DFT results

r²SCAN run on BaCu2F8 in P-1 finished: avg. Bader vol. (Ba) = 24.7 Å³, avg. Bader vol. (Cu) = 7.2 Å³, avg. Bader vol. (F) = 13.6 Å³
r²SCAN run on LuPuO4 in P4/mmm finished: calculated electronic band gap = 0.35 eV
r²SCAN run on FeNi2Pd6 in P-3 finished: Pd-site V_zz = 2.85 ×10²¹ V/m², electric field gradient asymmetry η at the palladium nucleus = 0.48, Pd quadrupolar coupling constant C_Q (absolute value) = 45.5 MHz, highest NQR transition frequency for Pd = 13.1 MHz
r²SCAN+rVV10 shifted to the HSE06 gap run on C4H8Li2N8O10 in P-1 finished: 589 nm refractive index along an indicatrix axis inclined at 26° to a = 1.47, real part of the refractive index at 589 nm with the electric field 46° off the b axis = 1.93, RI at 589 nm (45° from the c axis) = 2.08
r²SCAN run on Ca2MgIr2Sn3 in Cm finished: elastic tensor component C44 = 65.4 GPa, elastic tensor component C55 = 37.8 GPa, elastic tensor component C66 = 33.0 GPa, elastic tensor component C15 = 1.2 GPa, elastic tensor component C25 = 1.9 GPa, elastic tensor component C35 = 2.1 GPa
r²SCAN shifted to the HSE06 gap run on potassium germanide in I4_1/acd finished: long-wavelength refractive index = 2.90, ε_inf = 8.41, refractive index n (λ = 589 nm) = 4.06, long-wavelength birefringence = 0.001, birefringence value (Δn) at λ = 589 nm = 0.158, direct absorption onset at α = 1 μm⁻¹ = 1.77 eV
r²SCAN+rVV10 run on MgSb2Te4 in C2/m finished: minimum Mg–Te interatomic distance = 2.94 Å, minimum Sb–Te interatomic distance = 2.98 Å
r²SCAN+rVV10 run on C10H21ClCuN3Si in P-1 finished: electron occupation of the 2p subshell per nitrogen atom = 3.4, band center ε_2p − E_VBM of occupied N states = -4.75 eV, electron occupation of the 1s subshell per hydrogen atom = 0.6, band center ε_1s − E_VBM of occupied H states = -5.43 eV, electron occupation of the 3d subshell per copper atom = 9.7, band center ε_3d − E_VBM of occupied Cu states = -0.80 eV
r²SCAN run on CuGaRhS4 in P4_122 finished: atomic volume = 17.4 Å³/atom
r²SCAN run on NiAl in C2/m finished: real part of the dielectric constant at a wavelength of 633 nm = -5.0, imaginary dielectric function ε_2(633 nm) = 14
r²SCAN+rVV10 run on K4CdP2 in R-3m finished: average K Bader charge = 0.75 e, average Cd Bader charge = 0.00 e, average P Bader charge = -1.50 e
r²SCAN+U shifted to the HSE06 gap run on Fe3TiSb2(PO4)6 in P1 finished: real part of the refractive index at 589 nm with the electric field 25° off the b axis = 1.91, 589 nm refractive index along an indicatrix axis inclined at 52° to a = 1.92, RI at 589 nm (15° from the c axis) = 1.94
r²SCAN run on TiVFeRu in P4mm finished: Ti 3d contribution to N(E_F) in states per eV per Ti atom = 0.54, V 3d contribution to N(E_F) in states per eV per V atom = 1.02, Fe 3d contribution to N(E_F) in states per eV per Fe atom = 0.52, Ru 4d contribution to N(E_F) in states per eV per Ru atom = 0.27
r²SCAN run on Sr3MgPtO6 in R-3c finished: effective mass of holes in the a–b plane = 4.3 mₑ, hole effective mass along the c axis = 1.4 mₑ
r²SCAN+rVV10 shifted to the HSE06 gap run on Ac2GeI2 in P-3m1 finished: long-wavelength refractive index = 3.07, ε_inf = 9.43, refractive index n (λ = 589 nm) = 2.46, long-wavelength birefringence = 0.553, birefringence value (Δn) at λ = 589 nm = 0.872, direct absorption onset at α = 1 μm⁻¹ = 0.84 eV
r²SCAN run on NbVCo2Si2 in Pm finished: enthalpy of formation = -0.56 eV atom⁻¹